| Formula | Symmetry | Functional | Result |
|---|---|---|---|
| Cr2Si5O12 | F222 | r2SCAN+U | maximum local moment m_max 2.87 μ_B; magnetisation μ_0M 0.00 T; magnetic energy difference ΔE = E_other − E_FM (lowest-energy other order) -254 meV per magnetic atom |
| BaV2Sb2 | Pm | r²SCAN | maximum local moment m_max 1.92 μ_B; magnetisation μ_0M 0.00 T; unsigned degree of spin polarisation at E_F 1 % |